Calculated properties

GGA-PBEsol run on wurtzite AlN doped with 8.33% Gd on the cation sites, (0001) film at -3% biaxial strain, one quasi-random Al44Gd4N48 cell (remark: not checked against measurements) finished: c-axis longitudinal acoustic velocity with piezoelectric stiffening = 9.78 km/s
HSE06 hybrid DFT run on wurtzite-phase ZnO with an uncompensated oxygen vacancy concentration of 4.17% of O sites, stress-free, Zn48O46 cell (remark: not checked against measurements) finished: c-axis longitudinal acoustic velocity with piezoelectric stiffening = 6.10 km/s
HSE06 hybrid DFT run on wurtzite AlN with 25% Sr and 25% Zr on the cation sublattice, stress-free, one quasi-random Al24Sr12Zr12N48 cell finished: c-axis longitudinal acoustic velocity with piezoelectric stiffening = 6.15 km/s
r²SCAN+rVV10 run on wurtzite AlN with 8.33% Ca and 8.33% Hf on the cation sublattice, (0001) film at +2% biaxial strain, one quasi-random Al40Ca4Hf4N48 cell (remark: not checked against measurements) finished: c-axis longitudinal acoustic velocity with piezoelectric stiffening = 8.57 km/s